Calculated properties

When the Al-rich antiphase boundary on (1 0 0) with displacement vector 1/2[1 -1 1] in CsCl-type RhAl is calculated with RPBE (remark: not checked against measurements), the antiphase boundary energy (at the chemical potential of elemental Al) is 0.288 J/m².
When the (3 1 0) boundary between antiphase domains offset by 1/2[1 -1 1] in CsCl-structure NiAl is calculated with RPBE (remark: not checked against measurements), the antiphase boundary energy is 1.045 J/m².